GGA-PBEsol run on wurtzite aluminium nitride [P63mc, #186], Ni_i migration, path: the lowest for long-range travel within one plane, charge 0 (remark: not checked against measurements) finished: lowest principal value of the elastic dipole difference, saddle point minus orientation-averaged ground state (positive = expansive) = -2.8 eV, middle eigenvalue of ΔP = P_saddle − ⟨P_ground state⟩, with ⟨ ⟩ the average over orientations (positive for lattice expansion) = 2.9 eV, highest principal value of the activation elastic dipole tensor (saddle point minus orientation-averaged ground state, positive for expansion) = 3.8 eV
PBE0-D3(BJ)/SMD//B3LYP-D4 run on cleavage of the Si–O bond by the oxygen atom of NH2OH in a Si(OH)3-OSiH3 cluster representing SiO2 in water, 3 further explicit waters, etchant at 1 mol/L, associative path (remark: this method missed its lab check; the change with temperature is unreliable) finished: log10 of the Eyring rate constant per bond (s⁻¹) at 80 °C and 1 M etchant = -1.6